{"formula": "Zn2Cu2Ca3P4", "sg": "P-3m1", "case": "uniaxial [0001] strain of -4.5%, laterally clamped", "xc": "PBEsol", "E_strain [meV per atom]": 13.10, "uniaxial normal stress (compression negative) [GPa]": -5.333}
{"formula": "brookite TiO2", "sg": "Pbca", "case": "+2.25% shear deformation between [100] and [001]", "xc": "r2SCAN", "E_strain [meV per atom]": 1.821, "shear stress [GPa]": 2.458}
{"formula": "Mg3N2", "sg": "R-3c", "case": "uniaxial [0001] strain of +0.5%", "xc": "PET-MAD-S 1.6+D3(BJ) (machine-learned potential)", "E_strain [meV per atom]": 0.164, "uniaxial normal stress (compression negative) [GPa]": 0.910}
{"formula": "InGaBAlP4", "sg": "Pm", "case": "uniaxial [001] strain of -3.6%", "xc": "GFN1-xTB (tight binding)", "E_strain [meV per atom]": 9.020, "uniaxial normal stress (compression negative) [GPa]": -3.837}